{"compound": "MnBr3", "space_group": "R-3", "system": "spins ferromagnetic", "method": "optPBE-vdW", "net moment [μB per atom]": 1.0}